formula & symmetry & system & theory & remark & quadrupole coupling constant e²qQ/h of ⁷⁵As [MHz] & EFG asymmetry (V$_{xx}$ − V$_{yy}$)/V$_{zz}$ & ∫(ρ↑ − ρ↓) dV over the atom's Voronoi cell [electrons] & site-projected net spin of s character (PAW sphere) [electrons] & l = 1 component of the spin population in the atom's PAW sphere [electrons] \\
\hline
zinc-blende GaAs & F-43m & Se$_{As}$-V$_{Ga}$ associate, charge 0, spin 1, about Cs symmetry, nucleus: As with 4 Ga at 2.45 to 2.47 Å, 4.06 Å from the atom with the most spin, mean of 2 alike & HSE06 hybrid DFT & the ground state is unsure & 10.8 & 0.77 & 0.041 & 0.001 & 0.024 \\